{"formula": "orthorhombic CaAu2O3", "sg": "Pccm", "xc": "r2SCAN meta-GGA", "formation energy [eV per atom]": -1.09}